Computed values

| Crystal | Symmetry | System | Functional | Remark | Result |
|---|---|---|---|---|---|
| clean Mo(110) | - | reaction Mo(cht)(CO)3 → Mo(cht)(CO)2* + CO* (Mo(cht)(CO)3 = tricarbonyl(cycloheptatriene)molybdenum) at a full inhibitor layer of aniline (bound by aniline → C6H6N* + ½ H2; 2.6 per nm²), cell footprint 1.54 nm² | rev-vdW-DF2//r²SCAN+rVV10 | not checked against measurements; a higher saddle may lie on the way; from a constrained structure, not a true saddle; its electronic state is in doubt | Ea from the adsorbed state 2.02 eV |
| hydroxylated monoclinic HfO2 (-111) facet with 2.3 terminal OH and 2.3 μ-OH groups per nm² | - | surface O atom (bonded to Hf, and to S of the adsorbate; accepting an H bond from O; 0.2 Å above the adsorbate-free surface's top heavy atom) beside reacted SOCl2 (split into ClOS (on Hf and O) and Cl (on Hf)), adsorption density 0.76 nm⁻² | r²SCAN ΔSCF on r²SCAN+rVV10 geometries | its lab check passed, but had no case like this; other products may be lower | O 1s BE (vs. E_vac of the adsorbate-free surface, one-point calibration to experiment) 537.92 eV; O 1s core-level shift with respect to the substrate line 2.72 eV; initial-state O 1s chemical shift referenced to the substrate signal 2.07 eV; O 1s XPS shift due to final-state effects, measured from the substrate's own peak 0.65 eV |
| gaseous AlF3(NHMe2) | - | name: (dimethylamine)trifluoroaluminium | ωB97M-V//ωB97X-D3(BJ) | - | contribution of nitrogen 2p atomic orbitals to the molecular orbital that loses an electron on vertical ionization 46 %; contribution of fluorine 2p atomic orbitals to the molecular orbital that loses an electron on vertical ionization 20 %; contribution of hydrogen 1s atomic orbitals to the molecular orbital that loses an electron on vertical ionization 17 %; contribution of carbon 2p atomic orbitals to the molecular orbital that loses an electron on vertical ionization 12 %; hole-orbital RMS radius (vertical ionisation) 1.9 Å |
| bare α-Al2O3(0001) | - | ordered monolayer of the thiol C11H24S (R-SH → RS* + H*, R = undecyl, H* on a surface anion), 3.41 molecules per nm², 2 per cell | rev-vdW-DF2 | this kind of calculation missed its lab check | monolayer thickness (top atom of the uncoated surface to top atom of the molecules, excluding H) 10.9 Å |
| gas-phase dissociation SiMe2(SH)⁺ → SiMe(SH)⁺ + CH3 | - | - | ωB97M-V//ωB97X-D3(BJ) | not checked against measurements | E_diss at 0 K 4.20 eV |
| reaction Ni(tmeda)(C2H4)Cl* → Ni(tmeda)Cl* + C2H4* on Al/Ni-terminated NiAl(110) | - | tmeda: tetramethylethylenediamine | harmonic transition-state theory on r²SCAN+rVV10//rev-vdW-DF2 | the same calculation in rev-vdW-DF2 missed its lab check on barriers; a bond is so stretched that an adsorbate may be little more than its pieces; only an estimate, as no saddle converged | log₁₀ of the forward rate constant kf (s⁻¹) at 200 °C 12.2; log₁₀ of the forward rate constant kf (s⁻¹) at 300 °C 12.6; log₁₀ of the forward rate constant kf (s⁻¹) at 400 °C 12.8 |
| HfO2 (polar orthorhombic Pca2₁) doped with Mg on 3.12% of the cation sublattice and charge-balanced by vacancies on 1.56% of O sites | - | (111) film, equibiaxial strain +1%, one SQS realization, cell contents Hf31MgO63 | DFT-PBEsol | not checked against measurements | a-axis lattice constant 5.247 Å; unit-cell parameter b 5.041 Å; c-axis lattice parameter 5.066 Å |
| wurtzite Al0.75Sc0.25N alloyed with Y at 8.33% of the cation sites | - | single-domain (0001) epitaxial film, -1% biaxial strain, alloy modeled by one Al32Sc12Y4N48 SQS | DFT (LDA) | not checked against measurements | elastic stiffness coefficient c11 (Voigt notation) 296 GPa; elastic stiffness coefficient c12 (Voigt notation) 163 GPa; elastic stiffness coefficient c13 (Voigt notation) 136 GPa; elastic stiffness coefficient c33 (Voigt notation) 227 GPa; elastic stiffness coefficient c44 (Voigt notation) 86 GPa |
| wurtzite GaN alloyed with Lu at 41.7% of the cation sites | - | 0 GPa, Ga28Lu20N48 quasirandom supercell, single configuration, one polar domain | DFT-PBEsol | not checked against measurements | piezoelectric constant e33 1.82 C/m2; piezoelectric constant e31 -0.55 C/m2; piezoelectric constant e15 -0.26 C/m2; e31,f -1.69 C/m2 |
| initially bare Si0.5Ge0.5(100), with buckled dimers (p(2×2)), after adsorbing 3.3 HCl per nm² | - | removal of one surface atom as SiCl(g), 1.23 nm² cell | r²SCAN+rVV10 | not checked against measurements; an upper bound; one random arrangement of the alloy | lowest removal energy found among the sites, with any ligands supplied by the surface 5.77 eV |
| gaseous WMe | - | name: methyltungsten | ωB97M-V//ωB97X-D3(BJ) | - | cation relaxation energy (E_relaxed − E_neutral geometry) -0.14 eV; energy change on structural relaxation of the anion after vertical electron attachment 0.00 eV |
| gas-phase dissociation IrH(chd) → IrH + chd | - | chd: 1,3-cyclohexadiene | ωB97M-V//ωB97X-D3(BJ) | not checked against measurements | bond dissociation energy (BDE) at 0 K 2.87 eV |
| YRh3 | P63/mmc | r2SCAN-relaxed structure | DFT-PBEsol | - | ballistic conductance per unit area across the (0001) plane 0.455 ×10¹⁵ S/m²; ballistic conductance per unit area across the (10-10) plane 0.582 ×10¹⁵ S/m²; ballistic conductance per unit area across the (11-20) plane 0.606 ×10¹⁵ S/m²; ballistic conductance per unit area across the (10-11) plane 0.584 ×10¹⁵ S/m² |
| binding of F⁻ to [SnF4(H2O)2] in water to give [SnF5(H2O)]⁻ and H2O | - | - | ωB97M-V/SMD//B3LYP-D4 with no outer waters | this method missed its lab check; the method's mean absolute error on like measurements is 8.1 log units | binding constant expressed as log10 K at 25 °C 20.8; standard reaction Gibbs energy at 25 °C -119.0 kJ/mol |
| gaseous Co(OH)2 | - | name: dihydroxocobalt | ωB97X-D3(BJ) | - | center–ligand internuclear distance R(Co–O) 1.756 Å; O–Co–O angle 180 deg |
| interstitial H in amorphous In-Ga-Zn-O with an In:Ga:Zn atomic ratio of 3:1:1 | - | realization no. 4 of the 168-atom cell, electron chemical potential at the CBM, atomic reference ½H2 | HSE06 (relaxed in HSE06) | a learned potential made the glass; not checked against measurements; includes a lasting rearrangement of the glass | minimum E_form over sites (q = -1, hydroxyl next to 2 trapped electrons) 0.63 eV |
| amorphous InGaZnO_x (In/Ga/Zn molar ratio 2/1/3) | - | O atom (bonded to 1 In and 2 Zn; 4.00 Å from the defect) at an O vacancy holding one H (charge -1; as H on metal; the missing O was bonded to 1 In, 2 Ga and 1 Zn; nearest metals Ga at 1.3 Å, In at 1.7 Å, Zn at 2.7 Å, Ga at 3.1 Å and Zn at 3.3 Å) | DFT-r2SCAN | not checked against measurements; a learned potential made the glass; metals trap two of the electrons, and in HSE06 such forms are almost never as stable as charge +1; without the cell's charged background, about 0.2 eV higher per unit of positive charge; with the core hole its sign may differ | O 1s XPS binding energy shift (initial-state approximation) referenced to the mean of all O sites in the defect-free film -0.13 eV; O 1s binding energy shift in the initial-state approximation, relative to the same atom without the defect -0.04 eV |
| isolated Xe⁰–Bi⁰ atom pair | - | lowest state found, referenced to the free atoms | scalar-relativistic ωB97M-V | not checked against measurements; lacks spin-orbit coupling, which matters here | interaction energy ΔE_int at 1.2 Å 178.6 eV; interaction energy ΔE_int at 1.3 Å 122.8 eV; interaction energy ΔE_int at 1.4 Å 85.86 eV; interaction energy ΔE_int at 1.5 Å 60.76 eV; interaction energy ΔE_int at 1.6 Å 43.28 eV; interaction energy ΔE_int at 1.8 Å 22.13 eV |
| Cu | Fm-3m | S on Cu's site at the 1/2⟨110⟩ edge dislocation, Burgers vector 1/2⟨110⟩, line along ⟨112⟩, glide plane (111), one defect per 8.7 Å of line | DFT-PBEsol | the same calculation in r2SCAN missed its lab check | dislocation binding energy Eb (Eb > 0 means attraction) 0.26 eV |
| unsupported 6-cation-layer (001) slab cleaved from ferroelectric o-ZrO2 (Pca21) | - | uncapped film with its in-plane lattice relaxed, polar direction c, areas of the unrelaxed cut, sides named by that cut's polarization | r²SCAN+rVV10 | not checked against measurements; the film left that phase as it relaxed, and what it became depends on the search | ⟨q_Bader⟩ of cations in cation layer 1 (numbered from the surface that P points to) 2.62 e; ⟨q_Bader⟩ of cations in cation layer 2 (numbered from the surface that P points to) 2.65 e; ⟨q_Bader⟩ of cations in cation layer 3 (numbered from the surface that P points to) 2.66 e; ⟨q_Bader⟩ of cations in cation layer 4 (numbered from the surface that P points to) 2.66 e; ⟨q_Bader⟩ of cations in cation layer 5 (numbered from the surface that P points to) 2.65 e; ⟨q_Bader⟩ of cations in cation layer 6 (numbered from the surface that P points to) 2.62 e |
| Ta(NMe2)5 adsorbed on 4H-SiC(0001), with one H on each top Si atom | - | associative (non-dissociative) adsorption at 1.02 nm⁻² | r²SCAN+rVV10 | - | nearest nonbonded approach of adsorbate H to surface H 2.33 Å; maximum adsorption-induced Ta–N bond length change 0.010 Å; maximum adsorption-induced C–H bond length change 0.010 Å |
| gaseous Fe(CO)2(NO)2 | - | name: dicarbonyldinitrosyliron | ωB97M-V without VV10//ωB97X-D3(BJ) | spin-contaminated | dipole moment 1.60 D |
| HBr on NH-covered TiN(111) (θ = 1 ML NH, next-layer N sites) | - | associative (non-dissociative) adsorption at 1.08 nm⁻² | r²SCAN+rVV10 | not checked against measurements; an idealized termination; at best metastable, as a reacted form is lower in r2SCAN+rVV10 | adsorption energy, negative when adsorption is favourable -0.37 eV |
| InGaZnO4 | P2/m | Si on Ga's site next to a vacancy of O, with its cations ordered, on the O site with 2 Ga + 2 Zn neighbours at a mean 1.99 Å, net spin 1 μB at charge +2 and 0 μB at charge +1, in a metastable form at charge +2 | r²SCAN + one-dimensional multiphonon theory with HSE06 coupling | one charge is never the lowest (negative U); the pair isn't bound at some charges; near or past the s-wave limit, so it only shows fast capture; such values missed their lab check badly, and real capture can be far faster | direct MPE electron capture cross section at 300 K (initial charge +2) 6.9e-12 cm² |